DFT results

NiRh2ScB in P4/mmm was studied in DFT (PBEsol), where its electronic density of states near the Fermi level (within about 0.2 eV) equals 0.062 states/eV per atom, its VRH shear modulus G equals 95.85 GPa, its Young's modulus E in the Hill approximation equals 249.1 GPa, its C11 equals 411.1 GPa, its C12 equals 124.6 GPa and its C13 equals 107.0 GPa. Within r2SCAN meta-GGA, Bi3SbIn4O12 in Pm is found to have a mean separation ⟨d⟩ between bismuth and its 3 closest neighbors of 2.225 angstrom and a mean separation ⟨d⟩ between antimony and its 3 closest neighbors of 2.052 angstrom. Within r2SCAN+D3(BJ)-ATM, ScFrO2 in P6_3/mmc is found to have a calculated minimum vertical band gap of 3.395 eV. Mg2HgZn2Se5 in R3m (+1% uniaxial strain along [11-20]) was studied in r2SCAN meta-GGA, where its elastic strain energy equals 0.435 meV per atom and its uniaxial tensile stress (negative in compression) equals 0.546 GPa. Within r2SCAN+D3(BJ), kesterite-type copper zinc tin selenide (shear strain of +4.5% between the [110] and [001] directions) (remark: doubtful: the gap is so narrow that the bands may be crossed or inverted) is found to have a calculated minimum vertical band gap of 0.086 eV. Measurements on unstrained Cu2ZnSnSe4 (tetragonal, I-4) find a band gap of 1.0 eV. Within WC, ordered In0.5Al0.5N in Pmc2_1 is found to have a calculated minimum vertical band gap of 1.428 eV. When In0.5Al0.5N (alloy, wurtzite, P63mc) is measured, the optical gap is 2.56 eV (film, sputtered on sapphire, degenerate n-type 10^20-10^21 cm-3, Burstein-Moss shifted). Within DFT (PBEsol), La2LiZnSi2 in P-6m2 is found to have a C33 of 82.11 GPa, a C44 of 51.63 GPa, a Drude ħω_p (rms average over x, y and z) of 2.815 eV, an intraband plasma frequency ω_p (E ∥ ab) of 2.888 eV, a bare c-axis plasma frequency ω_p,c of 2.663 eV and an orientation-averaged ρλ product of 23.38 10⁻¹⁶ Ω m². Nb4Cr in I4/m was studied in DFT (PBEsol), where its electronic density of states near the Fermi level (within about 0.2 eV) equals 1.233 states/eV per atom, its VRH shear modulus G equals 23.53 GPa, its Young's modulus E in the Hill approximation equals 67.82 GPa, its C11 equals 238.6 GPa, its C12 equals 178.1 GPa and its C13 equals 156.1 GPa. Within r2SCAN meta-GGA, Ga2Rh3Fe in P4/mmm is found to have a unit-cell parameter a of 3.001 angstrom, a c-axis length of 8.963 angstrom, a crystal density of 10.37 g/cm^3, a nearest-neighbor distance averaged over all atoms of 2.587 angstrom and a mean separation ⟨d⟩ between gallium and its 8 closest neighbors of 2.593 angstrom. tetragonal YLiO2 was studied in r2SCAN+D3(BJ)-ATM, where its formation energy equals -3.19 eV/atom. GaSnSb in P-3m1 was studied in optB86b-vdW, where its electronic density of states near the Fermi level (within about 0.2 eV) equals 0.058 states/eV per atom. La2Mg3Ba in P4/mmm was studied in AM05 (remark: without LO-TO splitting), where its top zone-centre optical mode equals 200 cm^-1. CuGeP2 in I-42d was studied in PET-OMAD-S (machine-learned potential), where its bulk modulus K equals 91 GPa. RhGaF6 in R-3 was studied in PET-MAD-S 1.6+D3(BJ) (machine-learned potential), where its atomic volume equals 11.4 Å^3/atom. ZnCN2 (zinc carbodiimide) in R-3m was studied in DFT (PBEsol), where its VRH shear modulus G equals 32.37 GPa, its Young's modulus E in the Hill approximation equals 89.32 GPa, its C11 equals 157.7 GPa, its C12 equals 70.81 GPa and its C13 equals 86.78 GPa. Ta2BP in P6_3/mmc was studied in HSE06 hybrid DFT, where its formation energy equals -1.00 eV/atom.